DFT results

Compound & Symmetry & Method & Result \\
\hline
Sc5Co2Ga & I4/mcm & r2SCAN meta-GGA & formation enthalpy -0.28 eV atom⁻¹ \\
Al$_{3}$Au$_{4}$CuCa$_{2}$ & P$\bar{4}$m2 & r2SCAN meta-GGA & formation enthalpy -0.59 eV atom⁻¹ \\
Mg2CrPd8 & C2/m & r2SCAN meta-GGA & ρλ product along the least favorable axis 22.5 ×10⁻¹⁶ Ω m² \\
Mg2PdGa3 & P63/mmc & r2SCAN meta-GGA & CIELAB lightness L* 87; CIE a* 0.00; color parameter b* 1; C* (CIELAB color) 1 \\
Ho(CH$_{3}$ON)$_{2}$(HCO$_{2}$)$_{3}$ & C2 & r2SCAN meta-GGA & m$_{e}$* (DOS) 11 m₀; effective density of states in the conduction band at room temperature 9.5e+20 cm^-3; energy offset of the second conduction band from the first 0.08 eV; m$_{h}$* 5.0 m₀; hole density-of-states effective mass 5.2 m₀; valence band effective density of states N$_{v}$ at room temperature 2.9e+20 cm^-3 \\
Zr2Be2Tl & Cmmm & r2SCAN meta-GGA & real part of the dielectric function at 633 nm 4.6; ε$_{2}$ at 633 nm 19 \\
Al$_{3}$PtCa$_{3}$ & C2/m & r2SCAN meta-GGA & spectral width of the indefinite-permittivity range 0.00 eV; ⟨ε$_{2}$^inter⟩ (800–2500 nm) 31 \\
WTl$_{4}$F$_{7}$ & C2/m & r²SCAN+U & mean Bader atomic volume of thallium 30.9 Å3; mean Bader atomic volume of tungsten 14.1 Å3; mean Bader atomic volume of fluorine 15.7 Å3 \\